{"compound": "gaseous HfOI⁺", "system": "singlet, cation of: iodooxohafnium", "method": "ωB97X-D3(BJ)", "harmonic frequency 1 of 3 (lowest to highest) [cm⁻¹]": 163, "harmonic frequency 2 of 3 (lowest to highest) [cm⁻¹]": 255, "harmonic frequency 3 of 3 (lowest to highest) [cm⁻¹]": 1034}
{"compound": "the gas-phase dissociative electron attachment e⁻ + MoBr(CO)3 → Mo(CO)3⁻ + Br", "method": "B2GP-PLYP-D3(BJ)//ωB97X-D3(BJ)", "remark": "not checked against measurements", "thermochemical threshold at 0 K [eV]": 1.66}
{"compound": "methylated amorphous SiO2 (a model of SiOCH), with 2.8 Si-CH3 and 1.4 OH per nm²", "system": "reaction O-H* + B2H6 → O-BH2* + BH3* + H2 (with further changes of bonds), 1.45 nm² cell, gas at 10 Pa", "method": "transition-state theory on ωB97M-V//r²SCAN+rVV10", "remark": "not checked against measurements; one patch of a glass that a learned potential made; other bonds change too; the slab may have a lower form", "Arrhenius activation energy for desorption of the gaseous product at 250 °C [eV]": 0.07, "250 °C desorption rate constant of the gaseous product, as log10(k/s⁻¹)": 12.1}
{"compound": "RuH2 adsorbed on Ru(0001)", "method": "rev-vdW-DF2", "adsorbate net charge from Bader charge analysis [e]": -0.35, "adsorbate-induced work function change, one adsorbate per 1.02 nm² [eV]": -0.27, "highest-frequency harmonic mode of the adsorbate [cm⁻¹]": 1461}
{"compound": "polar orthorhombic (Pca21) ZrO2 with Y on 3.12% of the cation sites and F on 1.56% of the anion sites", "system": "stress-free, one quasi-random Zr31YO63F cell, single domain, axis 1 the long one and 3 along the polarization as counted from fluorite", "method": "PBEsol", "remark": "not checked against measurements", "elastic stiffness C11 [GPa]": 360, "elastic stiffness C22 [GPa]": 371, "elastic stiffness C33 [GPa]": 360, "elastic stiffness C23 [GPa]": 125, "elastic stiffness C13 [GPa]": 111, "elastic stiffness C12 [GPa]": 144}
{"compound": "α-ThSi2-type lanthanum disilicide", "space_group": "I4_1/amd", "system": "orientation-averaged, single crystal, diffuse surface scattering (p = 0)", "method": "r²SCAN + a Boltzmann size-effect model", "remark": "not checked against measurements; its bulk resistivity comes from a calculation that missed its lab check", "electrical resistivity at T = 295 K for a square cross-section interconnect line with 5 nm width [micro-ohm cm]": 51.6, "electrical resistivity at T = 295 K for a square cross-section interconnect line with 10 nm width [micro-ohm cm]": 36.9, "electrical resistivity at T = 295 K for a square cross-section interconnect line with 20 nm width [micro-ohm cm]": 29.5, "electrical resistivity at T = 295 K for a square cross-section interconnect line with 50 nm width [micro-ohm cm]": 25.3}
{"compound": "amorphous InGaZnO4 of low density (5.53 g/cm³)", "system": "O atom (bonded to 2 In and 1 Ga; 2.76 Å from the defect) at an O vacancy holding one H (charge +1; as H on metal; the missing O was bonded to 3 In and 1 Ga; nearest metals Ga at 1.9 Å, In at 2.5 Å, In at 2.5 Å, In at 2.6 Å and Ga at 3.3 Å)", "method": "r²SCAN", "remark": "such values missed their lab check; a learned potential made the glass", "¹⁷O QCC (C_Q) [MHz]": 6.66, "electric field gradient asymmetry parameter": 0.11}
{"compound": "the reaction SiCH3* → CH3* + Si* on Co/Si-terminated CoSi(100)", "method": "harmonic transition-state theory on r²SCAN+rVV10//rev-vdW-DF2", "remark": "the same calculation in rev-vdW-DF2 missed its lab check on barriers; the slab's lower magnetic state isn't used", "lg(k_fwd/s⁻¹) at 200 °C": 1.5, "lg(k_fwd/s⁻¹) at 300 °C": 3.4, "lg(k_fwd/s⁻¹) at 400 °C": 4.8, "log10 of the reverse rate constant in s⁻¹ at 300 °C, per site at unit coverages": 5.8}
{"compound": "HfO2(-111) (monoclinic, chlorinated surface, 9.2 Cl/nm²)", "system": "reaction Hf(HCOO)* + 3 Cl* → Hf vacancy + HfCl3(HCOO)(g) at a top Hf atom (originally bonded to 4 O and 3 Cl), lateral cell area of 1.31 nm²", "method": "ωB97M-V//r²SCAN+rVV10", "remark": "not checked against measurements; a state may be metastable; includes the strain of a crowded layer; may include a rearrangement of the surface", "energy cost of releasing the etch product from the surface into the gas phase [eV]": 2.57}
{"compound": "Ir5Sn7", "space_group": "I4mm", "system": "r2SCAN structure", "method": "r²SCAN + spin-orbit coupling", "ρ₀λ product along a (constant mean free path approximation) [×10⁻¹⁶ Ω m²]": 26.0, "ρ₀λ product along c (constant mean free path approximation) [×10⁻¹⁶ Ω m²]": 38.1, "constant-mean-free-path ρλ (harmonic mean over the three principal axes) [×10⁻¹⁶ Ω m²]": 29.0}
{"compound": "gaseous ZrCl3(OPh)", "system": "name: trichloro(phenoxo)zirconium", "method": "binary-encounter-Bethe (BEB) theory on Hartree-Fock orbitals with an ωB97M-V threshold", "remark": "not checked against measurements; Hartree-Fock's electronic state may differ from DFT's", "maximum total electron-impact ionization cross section [Å²]": 25.2, "position of the maximum in the electron ionisation cross-section [eV]": 76}
{"compound": "Al2O3 (amorphous, 7.2 surface OH per nm²)", "system": "C atom (in CH3; bonded to 3 H, and to Al of the surface) of reacted AlMe3 (split into C2H6Al (on O) and CH3 (on Al)), surface coverage 0.90 nm⁻²", "method": "r²SCAN ΔSCF on r²SCAN+rVV10 geometries", "remark": "its lab check passed, but had no case like this; one small patch, and a learned potential made the glass; the surface is metastable, as it has a lower form; other products may be lower", "C 1s binding energy (referenced to the vacuum level of the adsorbate-free surface, calibrated to one measured line) [eV]": 287.64}
{"compound": "OH-terminated Si(111) (one OH per surface Si atom)", "system": "O atom (in ClMoO2; bonded to Mo; accepting an H bond from O; one of 2 alike) of the adsorbed product of the step O-H* + MoO2Cl2 → O-MoO2Cl* + HCl, surface coverage 0.87 nm⁻²", "method": "PBEsol ΔSCF on r²SCAN+rVV10 geometries", "remark": "its lab check passed, but had no case like this; an idealized termination; the product may have lower forms; less sure, as electrons probably drifted into a level that the hole pulls down", "O 1s binding energy (referenced to the vacuum level of the adsorbate-free surface, calibrated to one measured line) [eV]": 535.47}
{"compound": "NCH2CH2N(ads) → NCH2CHN(ads) + H(ads) on NiAl(110) with mixed Al/Ni termination", "method": "RPBE//rev-vdW-DF2", "remark": "not checked against measurements", "ΔE_rxn (species adsorbed separately) [eV]": 0.51}
{"compound": "2,2,6,6-tetramethyl-3,5-heptanedione (enol) adsorbed on bare Mo(110)", "system": "molecularly adsorbed at 0.65 per nm²", "method": "vdW-DF2", "remark": "the same calculation in r2SCAN+rVV10 missed its lab check", "adsorption energy, negative when adsorption is favourable [eV]": -1.38}
{"compound": "HCl-mediated splitting of the Y–O bond in the Y(OH)2(H2O)-OSi(OH)3 cluster model of yttrium silicate in aqueous media", "system": "3 additional explicit water molecules, 1 M preassociated etchant, incoming ligand binds to the metal first", "method": "ωB97M-V/SMD//B3LYP-D4", "remark": "this method missed its lab check; the metal has fewer neighbors than in many solids, so may react far more easily than its film; the metal may hold too few waters; ωB97M-V's barriers on metals are below measured ones; forms with a further bridge, which can be much lower, were left out", "largest free energy barrier at 25 °C measured from the reactants or any preceding minimum [kJ/mol]": 39.2, "base-10 logarithm of the per-bond Eyring rate in s⁻¹ at 25 °C and a pre-associated etchant concentration of 1 mol L⁻¹": 5.9}
{"compound": "gas-phase dissociative electron attachment e⁻ + C6H5F → C6H4F⁻ (SMILES Fc1[c]cccc1) + H", "system": "parent molecule: fluorobenzene", "method": "CCSD(T)//ωB97X-D3(BJ)", "remark": "not checked against measurements", "thermochemical threshold at 0 K [eV]": 3.16}
{"compound": "wurtzite AlN", "space_group": "P63mc", "system": "Ti on Al's site next to interstitial H, charge 0, Cs symmetry, local vibrational mode: the 2nd highest of 3", "method": "r²SCAN", "kinetic energy distribution (KED) fraction for the H atom in the defect": 0.96, "inclination to the c axis of the motion of the hydrogen atom in the defect [degrees]": 89}
{"compound": "the gas-phase dissociative electron attachment e⁻ + Sb(SiMe3) → Sb⁻ + SiMe3", "method": "B2GP-PLYP-D3(BJ)//ωB97X-D3(BJ)", "remark": "not checked against measurements", "thermochemical threshold at 0 K [eV]": 1.36}
{"compound": "silicon nitride wet-etch step in which aqueous HF with HCl breaks the Si-N bond of the model cluster SiF3-NHSiH3", "system": "1 M pre-complexed etchant, +3 explicit H2O, associative route", "method": "r²SCAN-D4/SMD//B3LYP-D4", "remark": "this method missed its lab check; ωB97M-V's Si-N barriers are far below those from measured etch rates", "largest free energy barrier at 25 °C measured from the reactants or any preceding minimum [kJ/mol]": 58.8, "base-10 logarithm of the per-bond Eyring rate in s⁻¹ at 25 °C and a pre-associated etchant concentration of 1 mol L⁻¹": 2.5}
{"compound": "NHI⁺ + H + 2e⁻ channel in electron ionization of gaseous NH2I", "method": "B2GP-PLYP-D3(BJ)//ωB97X-D3(BJ)", "remark": "not checked against measurements; a ground state's spin is unsure", "thermochemical threshold at 0 K [eV]": 13.49}
{"compound": "gaseous WCl(OH)", "system": "name: chloro(hydroxo)tungsten", "method": "ωB97M-V//ωB97X-D3(BJ)", "remark": "not checked against measurements; a ground state's spin is unsure", "vertical ionization energy [eV]": 7.79, "first adiabatic ionization energy [eV]": 7.72, "vertical electron affinity (VEA) [eV]": 0.57, "adiabatic electron affinity (EA_a) [eV]": 1.13}
{"compound": "one lithium atom on a suspended hexagonal BN single layer with one boron monovacancy", "system": "adsorbed state, 71-atom supercell of the sheet", "method": "r²SCAN+rVV10", "energy of the highest occupied state referenced to the atom-side vacuum level [eV]": -5.69, "lowest unoccupied level relative to vacuum on the atom side [eV]": -4.10}
{"compound": "the fourth transition state in the aqueous cleavage of the Si-O bond of Si(NHSiH3)2(OH)-OSiH3 (a cluster model of silicon oxynitride) by H3PO4", "system": "3 further explicit waters, etchant at 1 mol/L, associative path; at this point: 2 H transfers", "method": "ωB97M-V/SMD//B3LYP-D4", "Wiberg bond index of the Si–O bond to the leaving group": 0.59, "IAO charge on the central Si atom [e]": 1.76, "charge of the departing O atom in the intrinsic atomic orbital basis [e]": -1.03}
{"compound": "Si-H cleavage reaction between the OH⁻ anion and SiGe in aqueous media (cluster model: Si(GeH3)F2-H)", "system": "microsolvated by 3 extra waters, 1 mol/L etchant, associative route", "method": "r²SCAN-D4/SMD//B3LYP-D4", "remark": "this method missed its lab check", "reactant-complex free energy at 25 °C, referenced to the free reactants [kJ/mol]": 32.2, "ΔG for forming the first intermediate, an adduct, from the separate reactants at 25 °C [kJ/mol]": -54.9, "relative free energy of TS2 at 25 °C (Si-H cleavage, separated reactants taken as zero) [kJ/mol]": 7.2, "ΔG of the second intermediate vs. separated reactants (bond broken, new group bound to the center, 25 °C) [kJ/mol]": 1.7, "Gibbs free energy change from the separated reactants to the product complex at 25 °C [kJ/mol]": -144.5}
{"compound": "h-BN", "space_group": "P63/mmc", "system": "interstitial H, at the measured lattice, charge -1, atom: N with 3 B at 1.42 to 1.54 Å, 2.2 Å from the defect", "method": "HSE06 ΔSCF on r²SCAN geometries", "remark": "such values missed their lab check", "N 1s core-electron binding energy shift (ΔCEBE) relative to the pristine lattice [eV]": -1.99}
{"compound": "indium zinc oxide (amorphous, 1 In per 2 Zn)", "system": "Zn atom (neighbours O at 1.94, 2.00 and 2.03 Å; H at 1.61 Å; nearest metal Zn at 2.71 Å; 1.61 Å from the defect) at an O vacancy holding one H (charge +1; as H on metal; the missing O was bonded to 1 In and 3 Zn; nearest metals Zn at 1.6 Å, Zn at 2.3 Å, In at 2.3 Å, Zn at 2.9 Å and Zn at 3.6 Å)", "method": "HSE06 ΔSCF on r²SCAN geometries", "remark": "not checked against measurements; a learned potential made the glass; includes a lasting rearrangement of the glass; without the cell's charged background, about 0.2 eV higher per unit of positive charge", "Zn 2p core-level binding energy shift relative to the Zn average in the defect-free film [eV]": 0.17}
{"compound": "self-standing TiO2(210) film of 2 cationic layers derived from the bulk brookite structure", "system": "indexing cell: 9.2 × 5.4 × 5.1 Å, adsorbates: none", "method": "r²SCAN on r²SCAN+rVV10 geometries", "remark": "not checked against measurements", "surface energy γ (mean of both faces) [J/m²]": 0.79, "absolute value of the vacuum-level discontinuity across the film [eV]": 0.00}
{"compound": "cubic tungsten", "space_group": "Im-3m", "system": "freestanding 0.46-nm-thick (111)-oriented thin film, number of atomic layers: 5, T: 300 K, transport axis: [10-1]", "method": "PBEsol on rescaled r²SCAN geometries", "remark": "not checked against measurements; very sensitive to the Fermi level", "ballistic conductance per unit width [G₀/nm]": 1.75, "Sharvin conductance per unit area [×10¹⁵ S/m²]": 0.297, "conductance per unit cross section relative to bulk in the ballistic limit": 0.327, "bulk-normalized conductivity (CRTA, same τ as bulk)": 0.114}
{"compound": "free-standing ZrO2 slab (parent phase: polar orthorhombic Pca21, orientation: (110), cation layers: 8)", "system": "polarization along c, NH substituted for O on both surfaces, 1 per surface per 37 Å² cell", "method": "HSE06 on r²SCAN+rVV10 geometries", "remark": "not checked against measurements; sensitive to the arrangement of H; the k-mesh can miss a band edge", "mean ionization potential (IP) of the top and bottom surfaces [eV]": 6.06, "electron affinity χ (two-surface average) [eV]": 1.30, "calculated energy band gap (counting any surface states) [eV]": 4.76}
{"compound": "gas-phase dissociation HfMeF2 → HfMeF + F", "method": "B2GP-PLYP-D3(BJ)//ωB97X-D3(BJ)", "remark": "not checked against measurements; the spin-orbit correction may lower a closed shell slightly too much", "bond cleavage energy at 0 K [eV]": 6.83}
{"compound": "SnFCl + Cl⁻ channel of DEA to gaseous SnFCl2", "method": "CCSD(T)//ωB97X-D3(BJ)", "remark": "not checked against measurements", "thermochemical threshold at 0 K [eV]": -1.88}